First-principles data

A Ga atom (neighbours O at 1.81, 1.82 and 1.83 Å; nearest metal Ga at 2.71 Å; 1.75 Å from the defect) at an O vacancy (charge +1; the missing O was bonded to 1 In and 2 Ga; nearest metals Ga at 1.7 Å, Ga at 1.7 Å, In at 2.6 Å, In at 3.6 Å and In at 3.9 Å) in non-crystalline In-Ga oxide of metal composition In:Ga = 1:1 was studied in r2SCAN meta-GGA (remark: not checked against measurements; a learned potential made the glass; this method's Ga and In couplings were 30 to 70% too small in two measured radicals; the isotropic part lacks core polarization; this form is never the stable one in HSE06), where its isotropic ⁶⁹Ga hyperfine coupling equals 583 MHz, its principal ⁶⁹Ga hyperfine value (smallest in size) equals 529 MHz, its principal ⁶⁹Ga hyperfine value (middle in size) equals 534 MHz and its principal ⁶⁹Ga hyperfine value (largest in size) equals 686 MHz.